First-principles data

PbZnSeTe (R3m), sheet, 1 layer by PBE+D3(BJ) => mean NN distance 2.694 Å, out-of-plane distance between the outermost atoms 5.008 Å, a 4.248 Å
AgCuAl2 (R3m) by PBEsol => density of electronic states g(E) within roughly 0.4 eV on either side of the Fermi level 0.320 states/eV per atom
(010)-oriented orthorhombic Al3PAsSb surface (Imm2), 8.2 Å film by HSE06 => calculated smallest direct gap 1.811 eV
strontianite (SrCO3), (001) face, 16.8 Å film by HSE06@PBE => calculated smallest direct gap 5.240 eV